Simulation summary

tetragonal V4Ru5Ga (#123) by r2SCAN + spin-orbit coupling => MAE per unit volume 0.14 MJ/m³, magnetic anisotropy energy (MAE) 0.029 meV per magnetic atom, magnetic anisotropy field HK 1.7 T, κ (magnetic hardness) 2.05, theoretical limit of the magnetic energy product (BH)_max 8 kJ/m³, spin magnetization μ₀M 0.21 T
Sc5Mg4Zn (P4/mmm) by r²SCAN => electron occupation of the 3d subshell per scandium atom 2.1, centre of gravity of the occupied Sc 3d states with respect to the Fermi energy -1.00 eV, electron occupation of the 3d subshell per zinc atom 9.9, centre of gravity of the occupied Zn 3d states with respect to the Fermi energy -7.14 eV
orthorhombic Y4NiCu3 (#25) by r²SCAN => EFG Vzz (Ni) -4.17 ×10²¹ V/m², EFG asymmetry parameter η at the Ni site 0.25, magnitude of CQ(Ni) 16.3 MHz, highest pure quadrupole resonance frequency of nickel 8.25 MHz
tetragonal CaGeSe2 (#123) by r²SCAN => electron occupation of the 4s subshell per germanium atom 1.9, occupied Ge 4s band centre relative to the VBM -7.32 eV, electron occupation of the 4p subshell per germanium atom 1.9, electron occupation of the 4p subshell per selenium atom 4.9, occupied Se 4p band centre relative to the VBM -2.72 eV
cubic MgHfRuIr (#216) by r²SCAN => elastic modulus c11 304 GPa, elastic modulus c12 128 GPa, elastic modulus c44 88.3 GPa
tetragonal Sc3Ga2 (#127) by r²SCAN => mean Bader basin volume V_Bader of Sc 14.5 Å^3, mean Bader basin volume V_Bader of Ga 29.7 Å^3
θ-Ni2Si (#194) by r²SCAN => perceptual lightness L* 74, CIELAB a* (+ red, − green) 2, CIELAB b* 9, CIELAB chroma C* 9
hexagonal LaYMg6 (#187) by r²SCAN => worst-axis resistivity scaling figure of merit ρ0 × λ 22.9 ×10⁻¹⁶ Ω m²
TaVIr2Si2 (Pm) by r²SCAN => ΔEf -0.8 eV atom⁻¹
triclinic RbKSiTe3 (#2) by r2SCAN+rVV10 => electron occupation of the 4p subshell per rubidium atom 6.0, occupied Rb 4p band centre relative to the VBM -10.74 eV, electron occupation of the 3p subshell per potassium atom 6.0, occupied K 3p band centre relative to the VBM -13.58 eV, electron occupation of the 3p subshell per silicon atom 2.5, electron occupation of the 5s subshell per tellurium atom 1.8
MgCr4Se8 (F-43m) by r²SCAN => average volume per atom 22 Å³ per atom
tetragonal Ba2CuOsO6 (#139) by r²SCAN => D(EF) with spin-orbit interaction 0.51 per eV per atom